Within r²SCAN, the vacancy-hydrogen pair (V_O–H_i) in zincite (zinc monoxide) (net spin 0 μB at charge +3 and 1 μB at charge +2, in a metastable form at charge +3) (remark: one charge is never the lowest (negative U); the pair isn't bound at some charges; one vibration describes it poorly; from an extrapolated curve; such values missed their lab check) is found to have a Huang–Rhys S of the final charge state +2 after a vertical transition at the geometry of charge state +3 of 58.